Computed values

We ran DFT (PBEsol) on Ba2BiTaO6 (space group R-3) (-1% biaxial strain in the (10-10) plane) and found that its energy relative to the unstrained structure is 1.008 meV/atom and its mean in-plane normal stress in the tension-positive convention is -1.546 GPa.